Simulation summary

With r²SCAN, we obtain for a substitutional carbon impurity at the oxygen site next to a substitutional magnesium impurity at the hafnium site (C$_\text{O}$–Mg$_\text{Hf}$) in baddeleyite-type hafnia (charge -2, on the O site with 3 Hf at 2.04 to 2.14 Å, atom: C with 1 O at 1.59 Å and 3 Hf at 2.15 to 2.33 Å, part of the defect) a Bader charge of C (ground state) of -0.99 e.